DFT results

[DFT (r2SCAN)] Zr4Rh7Si6 (space group Im-3m): dip position in the reflection spectrum = 570 nm, reflectivity at the dip wavelength = 48 %
[DFT (r2SCAN)] Ti₃Pd₂Cu₂As₄ (space group Pm): As 4s orbital occupancy per atom = 1.6, normalized first moment of the occupied As 4s projected density of states about E_F = -12.17 eV, As 4p orbital occupancy per atom = 3.9, normalized first moment of the occupied As 4p projected density of states about E_F = -4.26 eV
[r2SCAN+rVV10] TlCu₂AsBr₆ (space group R3̄): d_NN(Cu–Br) = 2.34 Å, d_NN(As–Br) = 2.67 Å, d_NN(Tl–Br) = 3.21 Å
[r2SCAN shifted to the HSE06 gap] PtAsP (space group P2₁3): static index of refraction (electronic only) = 4.25, ion-clamped dielectric constant = 18.1, index of refraction n for 589 nm light = 5.37, optical absorption edge at 1 μm⁻¹ (direct transitions only) = 1.79 eV, theoretical absorption onset energy minus bandgap = 0.67 eV, optical absorption edge at 10 μm⁻¹ (direct transitions only) = 1.94 eV
[DFT (r2SCAN)] ZrPd₇Au₄ (space group P1̄): volume = 16.1 Å³ per atom
[DFT (r2SCAN)] PdPtCuAu (space group P4mm): average Bader volume of Pd = 14.7 Å³, average Bader volume of Pt = 16.9 Å³, average Bader volume of Cu = 10.4 Å³, average Bader volume of Au = 17.2 Å³
[r2SCAN+rVV10] K₈OBr₃Cl₃ (space group R3̄m): E_form = -1.93 eV per atom
[DFT (r2SCAN)] HfZr₃C₃N (space group R3m): volume = 12.7 Å³ per atom
[DFT (r2SCAN)] Fe₄CuZn₅ (space group P4/mmm): free-carrier plasma frequency = 4.73 eV, Fermi-surface rms average of v_F = 5.22 ×10⁵ m/s, figure of merit ρ_0λ = 12.4 ×10⁻¹⁶ Ω m², minimum unscreened plasma frequency = 2.97 eV, highest plasma frequency ω_p in any direction = 5.40 eV, ρλ along the most favorable axis = 9.90 ×10⁻¹⁶ Ω m²
[DFT (r2SCAN)] Ti5Sn3Se (space group P63/mcm): theoretical band gap with SOC = 0.00 eV
[r2SCAN+U] RbCaTiF₆ (space group Imma): conduction-band density-of-states effective mass = 11 m_0, effective DOS N_c (T = 300 K) = 9.4e+20 cm^-3, energy distance to the next-lowest conduction band with the same spin orientation = 0.10 eV, E_CBM(opposite spin) − E_CBM = 0.59 eV, valence-band density-of-states effective mass = 25 m_0, valence-band effective DOS at room temperature = 3.1e+21 cm^-3
[r2SCAN+rVV10] CsTl2HCl4 (space group Fmm2): energy separation ΔE to the next valence band = 0.50 eV
[r2SCAN+rVV10 shifted to the HSE06 gap] Cm2TeS2 (space group P-3m1): real part of the refractive index at 589 nm with the electric field perpendicular to c = 3.05, refractive index along the c axis at 589 nm = 3.00
[r2SCAN shifted to the HSE06 gap] ZnF2 (space group Pbcn): optical absorption edge at 1 μm⁻¹ (direct transitions only) = 7.18 eV, theoretical absorption onset energy minus bandgap = 0.90 eV, optical absorption edge at 10 μm⁻¹ (direct transitions only) = 7.90 eV, direct optical absorption coefficient α at λ = 589 nm = 0.00 per μm, limiting efficiency of a 0.5-micrometre-thick solar cell based on the direct absorption spectrum = 0.0 %
[r2SCAN shifted to the HSE06 gap] CaAu₂F₈ (space group Pnnm): optical absorption edge at 1 μm⁻¹ (direct transitions only) = 4.78 eV, theoretical absorption onset energy minus bandgap = 0.04 eV, optical absorption edge at 10 μm⁻¹ (direct transitions only) = 6.46 eV, direct optical absorption coefficient α at λ = 589 nm = 0.00 per μm, limiting efficiency of a 0.5-micrometre-thick solar cell based on the direct absorption spectrum = 0.0 %
[DFT (r2SCAN)] Ag₂TcF₆ (space group P4₂/mnm): zz component of the Ag electric-field-gradient tensor in its principal axis system = 1.99 ×10²¹ V/m², (V_xx − V_yy)/V_zz at the Ag site = 0.97, zz component of the Tc electric-field-gradient tensor in its principal axis system = 2.14 ×10²¹ V/m², (V_xx − V_yy)/V_zz at the Tc site = 0.07, Tc NQCC (absolute value) = 6.69 MHz, highest ν_NQR(Tc) = 1.11 MHz
[DFT (r2SCAN)] La₇Pt₃ (space group P6₃mc): 5d-projected local density of states at the Fermi level per eV per lanthanum atom = 1.07, 4f-projected local density of states at the Fermi level per eV per lanthanum atom = 0.10, 5d-projected local density of states at the Fermi level per eV per platinum atom = 0.12
[r2SCAN+U+rVV10] C₃H₇MnNO₆ (space group Pna2₁): bulk modulus divided by modulus of rigidity = 2.49, longitudinal speed of sound = 4.74 km/s, shear sound velocity = 2.42 km/s, average sound velocity = 2.71 km/s, Debye temperature = 384 K, glass limit of κ_lat = 1.2 W m-1 K-1
[r2SCAN+SOC] Na3PaNb2N6 (space group C2/m): spin-orbit-induced spin splitting in the valence band = 0.00 meV, valence-band spin-splitting coefficient α = 0.00 eV Å, CB spin splitting = 0.00 meV, CB spin-splitting coefficient α = 0.00 eV Å
[hybrid DFT (HSE06)] YCuHfS₄ (space group Imma): theoretical E_g^dir = 0.99 eV, theoretical band gap with SOC = 0.99 eV, theoretical minimum direct band gap with spin-orbit coupling = 0.99 eV
[DFT (r2SCAN)] La6Ge2VS14 (space group P3): hole effective mass along c = 28 m_0
[hybrid DFT (HSE06)] Fe₃OF₅ (space group Pm): magnitude of the largest Fe magnetic moment within atomic spheres = 3.99 Bohr magnetons, magnitude of the largest O magnetic moment within atomic spheres = 0.29 Bohr magnetons
[DFT (r2SCAN)] BaMg4Ag2 (space group R-3m): average Bader volume of Ba = 33.3 Å³, average Bader volume of Mg = 11.3 Å³, average Bader volume of Ag = 52.3 Å³
[DFT (r2SCAN)] CuAl₅Se₈ (space group P4̄2m): volume = 23.8 Å³ per atom